orthorhombic ordered Sc₀.₅Al₀.₅N (space group #59) | GGA-PBE | theoretical density 4.123 g/cm3 | mean distance to the closest neighbouring atom 2.088 Å | lattice constant a 3.025 Å | unit-cell edge length b 4.406 Å | c-axis lattice parameter 6.042 Å | ⟨dNN⟩ (Al site, 6-fold coordination) 2.111 Å
Ti2SSe3 (space group P3m1) | PBE+D3(BJ) | theoretical density 5.084 g/cm3 | mean distance to the closest neighbouring atom 2.496 Å | lattice constant a 3.446 Å | c-axis lattice parameter 11.59 Å | ⟨dNN⟩ (Ti site, 6-fold coordination) 2.509 Å
cubic Ga₄N₃P (space group #215) | r²SCAN | theoretical density 5.465 g/cm3 | mean distance to the closest neighbouring atom 2.034 Å | lattice constant a 4.746 Å | ⟨dNN⟩ (Ga site, 4-fold coordination) 2.059 Å
RuSi (space group P63/mmc) | GGA-PBE | theoretical density 6.250 g/cm3 | mean distance to the closest neighbouring atom 2.350 Å | lattice constant a 4.070 Å | c-axis lattice parameter 4.784 Å | closest interatomic contact involving ruthenium 2.350 Å [experiment: RuSi (cubic, T^4, P213): density = 8.3 g/cm³]